When IrRuSi4(11-20) in R-3m (t_film = 4.0 Å) is calculated with LDA (remark: doubtful: it includes the strain energy of another functional's geometry), the surface energy is 1.64 J/m2.
When ordered CoGe0.5Si0.5(100) in P21 (t_film = 9.0 Å) is calculated with PBE (remark: doubtful: it includes the strain energy of another functional's geometry), the surface energy is 1.41 J/m2.
We ran r2SCAN on ordered Hf0.5Ti0.5CoSb(11-20) in R3m (t_film = 8.4 Å) (remark: doubtful: it includes the strain energy of another functional's geometry) and found that its surface energy is 1.91 J/m2.
We ran MACE-MPA-0 (machine-learned potential) on the (001) face of zincospiroffite (O8Te3Zn2) (t_film = 17.3 Å) and found that its surface energy is 0.34 J/m2.